Computed values

BeTe (F-43m) by r2SCAN meta-GGA → net spin moment 0.0 μ_B/atom
monoclinic KCaAgSnO₄ (P2₁/c) by r²SCAN+rVV10 → net spin moment 0.0 μ_B/atom